With r²SCAN, we obtain for Zr₆Cu₃P₈ in Pm a computed electronic band gap of 0.00 eV.

With r²SCAN, we obtain for Mn2Fe3 in C2/c a ΔEf of 0.17 eV/atom.

Calculations on CuZn7SnGe7N15 in P1 (no spin) with r²SCAN yield a mass per unit volume of 6.19 g/cm³ and an atomization energy per atom of 3.97 eV/atom.

With r²SCAN, we obtain for the (101̄3) surface plane of ScRhTe in P6₃mc a surface formation energy of 0.82 J/m2.

Calculations on RbSrAuTe in P4/mmm with r²SCAN+rVV10 yield a mass per unit volume of 5.40 g/cm³, an energy relative to the most stable decomposition products of 219 meV/atom and an atomization energy per atom of 3.30 eV/atom.

Calculations on Ge₁₁RuSi₁₂O₄₈ in C2 with r²SCAN yield a net magnetization of 0.00 Bohr magnetons per atom.

With r²SCAN, we obtain for IrInSi₃P₄ in P1 a bulk elastic modulus of 119 GPa.

Calculations on Al₄CON₂ in I4̄2m with r²SCAN yield a mass per unit volume of 3.16 g/cm³, an energy relative to the most stable decomposition products of 73 meV/atom and an atomization energy per atom of 5.80 eV/atom.

Calculations on tetragonal Pb₃O₄ with a calculation of effective masses (r²SCAN on HSE06's structure, without spin-orbit coupling) yield a magnitude of the exchange splitting of the conduction band edge of 0.00 eV, a splitting between the lowest and next conduction bands at the conduction band minimum of 1.10 eV, a closest approach in energy of the top valence band to the next lower band around the VBM of 0.00 eV, a hole effective mass in the lightest direction of 1.54 m_0, a hole effective mass in the heaviest direction of 1.96 m_0 and an abs(Ev↑ − Ev↓) of 0.00 eV.

Calculations on AgScHfSe4 in P4122 with HSE06 yield a net magnetization of 0.00 Bohr magnetons per atom.

Calculations on BaCu₉Al₄ in I4/mcm with r²SCAN yield a ΔEf of -0.23 eV/atom.

Calculations on Ca9W2O9 in I4/mmm with r²SCAN yield a V/N of 14.1 Å3/atom.